Simulation summary

formula & space group & method & result \\
\hline
Zr2TaGe2 & P4/mbm & r²SCAN+rVV10 & bulk modulus 160 GPa \\
orthorhombic GaHgSbTe & #17 & r²SCAN+rVV10 & calculated band gap 0.0 eV \\